Computed values

With r2SCAN, we obtain for an O atom (bonded to 1 In, 1 Ga and 2 Zn; 3.61 Å from the defect) at interstitial H (charge -1; as H on metal; nearest metals Zn at 1.7 Å, In at 1.9 Å, Zn at 2.9 Å, In at 2.9 Å and In at 3.4 Å) in amorphous InGaZnO₄ with a low mass density of 5.53 g cm⁻³ (remark: not checked against measurements; a learned potential made the glass; usually not the lowest form at this charge; without the cell's charged background, about 0.2 eV higher per unit of positive charge; with the core hole its sign may differ) an initial-state chemical shift of the O 1s binding energy from its mean in the defect-free film of 0.01 eV and a change in the atom's initial-state O 1s binding energy on introducing the defect of 0.01 eV.

With r2SCAN, we obtain for an O atom (bonded to 3 Ga; 2.16 Å from the defect) at interstitial H (charge +1; as a hydroxyl; nearest metals In at 2.7 Å, In at 2.7 Å, In at 2.9 Å, Ga at 2.9 Å and In at 3.0 Å) in a-InGaO (In:Ga = 1:1) (remark: not checked against measurements; a learned potential made the glass; without the cell's charged background, about 0.2 eV higher per unit of positive charge; with the core hole its sign may differ) an initial-state chemical shift of the O 1s binding energy from its mean in the defect-free film of 0.02 eV and a change in the atom's initial-state O 1s binding energy on introducing the defect of 0.09 eV.

Calculations on an O atom (bonded to 2 Ga and 2 Zn; 3.59 Å from the defect) at an O vacancy (charge +2; the missing O was bonded to 1 In and 3 Ga; nearest metals Ga at 2.2 Å, In at 2.3 Å, Ga at 2.5 Å, Ga at 2.6 Å and Ga at 3.0 Å) in In-Ga-Zn oxide (amorphous, 1:3:2 metal atomic ratio) with r2SCAN (remark: not checked against measurements; a learned potential made the glass; without the cell's charged background, about 0.2 eV higher per unit of positive charge; with the core hole its sign may differ) yield an initial-state chemical shift of the O 1s binding energy from its mean in the defect-free film of 0.74 eV and a change in the atom's initial-state O 1s binding energy on introducing the defect of -0.03 eV.

Calculations on an O atom (bonded to 1 In and 3 Zn; 3.91 Å from the defect) at an O vacancy (charge +2; the missing O was bonded to 1 In and 3 Zn; nearest metals Zn at 2.0 Å, Zn at 2.3 Å, In at 2.6 Å, Zn at 2.7 Å and Zn at 3.3 Å) in amorphous In-Zn oxide (In:Zn = 1:3) with r2SCAN (remark: not checked against measurements; a learned potential made the glass; without the cell's charged background, about 0.2 eV higher per unit of positive charge; with the core hole its sign may differ) yield an initial-state chemical shift of the O 1s binding energy from its mean in the defect-free film of 0.43 eV and a change in the atom's initial-state O 1s binding energy on introducing the defect of 0.40 eV.

Calculations on an O atom (bonded to 2 In and 1 Ga; 3.40 Å from the defect) at an O vacancy (charge +2; the missing O was bonded to 2 In and 1 Zn; nearest metals In at 2.5 Å, In at 2.5 Å, Zn at 2.6 Å, Ga at 2.7 Å and Ga at 3.4 Å) in In-Ga-Zn oxide (amorphous, 2:1:1 metal atomic ratio) with r2SCAN (remark: not checked against measurements; a learned potential made the glass; without the cell's charged background, about 0.2 eV higher per unit of positive charge; with the core hole its sign may differ) yield an initial-state chemical shift of the O 1s binding energy from its mean in the defect-free film of 0.05 eV and a change in the atom's initial-state O 1s binding energy on introducing the defect of 0.15 eV.

Calculations on an O atom (bonded to 1 In and 2 Zn; 2.60 Å from the defect) at an O vacancy (charge +2; the missing O was bonded to 2 In and 2 Zn; nearest metals Zn at 1.9 Å, In at 2.2 Å, In at 2.3 Å, Zn at 2.5 Å and In at 3.6 Å) in In-Ga-Zn oxide (amorphous, 3:1:2 metal atomic ratio) with r2SCAN (remark: not checked against measurements; a learned potential made the glass; without the cell's charged background, about 0.2 eV higher per unit of positive charge; with the core hole its sign may differ) yield an initial-state chemical shift of the O 1s binding energy from its mean in the defect-free film of -0.22 eV and a change in the atom's initial-state O 1s binding energy on introducing the defect of 0.42 eV.